First-principles data

1. Ru(CO)3 on O/Ru(0001) at an O precoverage of 7.9 atoms/nm², 1.02 nm² cell: rev-vdW-DF2 (remark: this method missed its lab check on clean surfaces; a ligand is bound by another atom than usual) E_ads − E_ads(clean surface), positive if weaker 1.48 eV
2. Al(CH3)3 on acac-precovered Mo(110) (2.3 acac/nm²), 1.75 nm² cell, acac: acetylacetonate: RPBE//rev-vdW-DF2 (remark: the same calculation in rev-vdW-DF2 missed its lab check on clean surfaces; an adsorbed state may be short-lived; the layer has a lower arrangement that the search missed; the clean surface's cell may differ in width) E_ads − E_ads(clean surface), positive if weaker 1.33 eV
3. NH3(ads) on Ir(211) at a preadsorbed hfac coverage of 1.6 nm⁻², 1.82 nm² cell, hfac: hexafluoroacetylacetonate: r²SCAN+rVV10//rev-vdW-DF2 (remark: the same calculation in rev-vdW-DF2 missed its lab check on clean surfaces; the clean surface's cell may differ in width) E_ads − E_ads(clean surface), positive if weaker -0.34 eV